DFT results

According to r²SCAN, Cs2B12Cl12 [No. 148] has a per-axis rms displacement of Cs atoms from equilibrium at 298 K of 0.222 Å, a per-axis rms displacement of B atoms from equilibrium at 298 K of 0.170 Å and a per-axis rms displacement of Cl atoms from equilibrium at 298 K of 0.210 Å. At the r²SCAN level, Nb2VC2 [C2/m] shows a ΔSC of 0.043 meV, a superconducting London penetration depth of 60 nm, a coherence length of 1500 nm, a Sommerfeld constant γ including the electron-phonon factor (1 + λ) of 6.4 mJ/(K² mol of formula units), an electronic density of states N(EF) for both spin directions of 0.40 per eV per atom and a plasma frequency ωp of 3.8 eV. According to r²SCAN, Ba2PdP2O8 [No. 12] has a formation energy from the elements of -2.6 eV atom⁻¹. According to HSE06 + spin-orbit coupling, CB electrons in Bi2Co2NbSc [No. 31] has a thermopower at room temperature for a doping level of 1e+18 cm⁻³ of -612 μV K⁻¹, a thermopower at room temperature for a doping level of 1e+19 cm⁻³ of -416 μV K⁻¹, a thermopower at room temperature for a doping level of 1e+20 cm⁻³ of -228 μV K⁻¹ and a thermopower at room temperature for a doping level of 1e+21 cm⁻³ of -75 μV K⁻¹.